Computed values

crystal, functional, remark, result
one HF molecule on suspended graphene containing a double vacancy whose 4 edge atoms are replaced by N, transition-state theory on r²SCAN+rVV10, "not checked against measurements; rough, by a factor of ten or more; no tunnelling", log10 of the permeation rate per pore in s⁻¹ from the gas at 1 bar and 25 °C -48.1; common logarithm of the kinetic prefactor in s⁻¹ for transmission through one opening from gas at 1 bar and 25 °C 4.3; log10 of the permeation rate per pore in s⁻¹ from the gas at 1 bar and 400 °C -18.8; common logarithm of the kinetic prefactor in s⁻¹ for transmission through one opening from gas at 1 bar and 400 °C 4.4
one Se atom on free-standing monolayer h-BN with a single B vacancy whose 3 rim atoms are replaced by O, transition-state theory on rev-vdW-DF2 on r²SCAN+rVV10 geometries, "not checked against measurements; bonds of the sheet break open; the atom probably desorbs more easily than it passes; rough, by a factor of ten or more; no tunnelling", decimal logarithm of the 25 °C crossing rate in s⁻¹ over the through-sheet barrier from the as-landed state -44.4; decimal logarithm of the 400 °C crossing rate in s⁻¹ over the through-sheet barrier from the as-landed state -13.2
"one F atom on free-standing monolayer 1H-MoS₂ lacking two S atoms, one from each face and as near each other as possible", transition-state theory on RPBE-D3(0) on r²SCAN+rVV10 geometries, "not checked against measurements; bonds of the sheet break open; only between two bound sites, not for getting free; leaving the opening costs more; rough, by a factor of ten or more; no tunnelling", decimal logarithm of the 25 °C crossing rate in s⁻¹ over the through-sheet barrier from the as-landed state -26.7; decimal logarithm of the 400 °C crossing rate in s⁻¹ over the through-sheet barrier from the as-landed state -4.7
one Br atom on free-standing graphene with a four-atom hole (one C and its three neighbours) whose 6 rim atoms each carry one H, transition-state theory on HSE06-D3(BJ) on r²SCAN+rVV10 geometries, "not checked against measurements; the atom probably desorbs more easily than it passes; rough, by a factor of ten or more; no tunnelling", decimal logarithm of the 25 °C crossing rate in s⁻¹ over the through-sheet barrier from the as-landed state -23.2; decimal logarithm of the 400 °C crossing rate in s⁻¹ over the through-sheet barrier from the as-landed state -4.1